DFT results

Calculations on Ba3Zn2Sb2Te2 (space group No. 166) with r2SCAN+rVV10 yield a formation energy from the elements of -1.3 eV per atom. With r2SCAN meta-GGA, we obtain for HoAu2Si2 (space group No. 139) a formation energy from the elements of -0.6 eV per atom.